{"formula": "EuMnSbF", "sg": "P4/nmm", "xc": "DFT-r2SCAN", "r.m.s. amplitude of thermal vibration of F along the c-axis at T = 298 K [Å]": 0.116, "√⟨u_⊥c²⟩ of F at 298 K [Å]": 0.108}
{"formula": "LaCuOS", "sg": "P4/nmm", "xc": "DFT-r2SCAN", "r.m.s. amplitude of thermal vibration of La along the c-axis at T = 298 K [Å]": 0.078, "√⟨u_⊥c²⟩ of La at 298 K [Å]": 0.071, "r.m.s. amplitude of thermal vibration of Cu along the c-axis at T = 298 K [Å]": 0.131, "√⟨u_⊥c²⟩ of Cu at 298 K [Å]": 0.148, "r.m.s. amplitude of thermal vibration of O along the c-axis at T = 298 K [Å]": 0.094, "√⟨u_⊥c²⟩ of O at 298 K [Å]": 0.076}
{"formula": "GdP5", "sg": "P21/m", "xc": "DFT-r2SCAN", "r.m.s. amplitude of vibration of gadolinium parallel to the a axis at 298 K [Å]": 0.090, "rms vibrational amplitude of Gd in the b direction at 298 K [Å]": 0.077, "r.m.s. amplitude of thermal vibration of Gd along the c-axis at T = 298 K [Å]": 0.075, "r.m.s. amplitude of vibration of phosphorus parallel to the a axis at 298 K [Å]": 0.089, "rms vibrational amplitude of P in the b direction at 298 K [Å]": 0.083, "r.m.s. amplitude of thermal vibration of P along the c-axis at T = 298 K [Å]": 0.084}
{"formula": "C4H4BrN2NaO3", "sg": "C2/c", "xc": "r2SCAN+rVV10", "r.m.s. amplitude of vibration of sodium parallel to the a axis at 298 K [Å]": 0.138, "rms vibrational amplitude of Na in the b direction at 298 K [Å]": 0.148, "r.m.s. amplitude of thermal vibration of Na along the c-axis at T = 298 K [Å]": 0.136, "r.m.s. amplitude of vibration of carbon parallel to the a axis at 298 K [Å]": 0.128, "rms vibrational amplitude of C in the b direction at 298 K [Å]": 0.153, "r.m.s. amplitude of thermal vibration of C along the c-axis at T = 298 K [Å]": 0.123}
{"formula": "SrCu2S2", "sg": "Pnma", "xc": "DFT-r2SCAN", "r.m.s. amplitude of vibration of strontium parallel to the a axis at 298 K [Å]": 0.107, "rms vibrational amplitude of Sr in the b direction at 298 K [Å]": 0.092, "r.m.s. amplitude of thermal vibration of Sr along the c-axis at T = 298 K [Å]": 0.088, "r.m.s. amplitude of vibration of copper parallel to the a axis at 298 K [Å]": 0.117, "rms vibrational amplitude of Cu in the b direction at 298 K [Å]": 0.124, "r.m.s. amplitude of thermal vibration of Cu along the c-axis at T = 298 K [Å]": 0.127}
{"formula": "Cr2O5", "sg": "Pmmn", "xc": "r2SCAN+U+rVV10", "r.m.s. amplitude of vibration of chromium parallel to the a axis at 298 K [Å]": 0.066, "rms vibrational amplitude of Cr in the b direction at 298 K [Å]": 0.067, "r.m.s. amplitude of thermal vibration of Cr along the c-axis at T = 298 K [Å]": 0.112, "r.m.s. amplitude of vibration of oxygen parallel to the a axis at 298 K [Å]": 0.107, "rms vibrational amplitude of O in the b direction at 298 K [Å]": 0.100, "r.m.s. amplitude of thermal vibration of O along the c-axis at T = 298 K [Å]": 0.131}
{"formula": "NaLi2AsO4", "sg": "Pmn21", "xc": "DFT-r2SCAN", "r.m.s. amplitude of vibration of sodium parallel to the a axis at 298 K [Å]": 0.095, "rms vibrational amplitude of Na in the b direction at 298 K [Å]": 0.148, "r.m.s. amplitude of thermal vibration of Na along the c-axis at T = 298 K [Å]": 0.129, "r.m.s. amplitude of vibration of lithium parallel to the a axis at 298 K [Å]": 0.109, "rms vibrational amplitude of Li in the b direction at 298 K [Å]": 0.111, "r.m.s. amplitude of thermal vibration of Li along the c-axis at T = 298 K [Å]": 0.111}
{"formula": "SrRuF6", "sg": "P-1", "xc": "DFT-r2SCAN", "r.m.s. amplitude of vibration of fluorine parallel to the a axis at 298 K [Å]": 0.122, "rms vibrational amplitude of F in the b direction at 298 K [Å]": 0.120, "r.m.s. amplitude of thermal vibration of F along the c-axis at T = 298 K [Å]": 0.125}